Simulation summary

At the GGA-PBE level, rutile titanium dioxide [P4_2/mnm] (at 3 GPa) (remark: without LO-TO splitting) shows a highest Γ-point phonon frequency of 786 cm-1. In the lab, TiO2 (rutile, P42/mnm) at ambient pressure shows a highest zone-centre phonon of 24.78 THz (B2g mode, Raman scattering). At the GGA-PBE level, orthorhombic manganese phosphide [Pnma] (+3% strain along the [010] axis, no transverse cell relaxation) shows an average nearest-neighbour interatomic distance of 2.269 angstrom, a shortest P–X distance (X in the first shell) of 2.269 angstrom and a maximum first-shell P–neighbour separation r_max of 2.680 angstrom. At the DFT-LDA level, Sc2Ge2Te5 [P-3m1] shows a m_h* (harmonic average over directions) of 1.060 m_e. According to SCAN, ordered Sn0.5Ge0.5Te [P4/mmm] has a volume per atom of 29 Å3/atom.